tetragonal chromium palladium telluride CrPd14Te [P4/mmm], neutral Te antisite on the Pd site (site 1 of 5), 32-atom cell; PBEsol+DMFT; largest lasting magnetic moment of any d shell in the paramagnetic regime 4.398 Bohr magnetons; largest equal-time local magnetic moment of any d shell 4.476 Bohr magnetons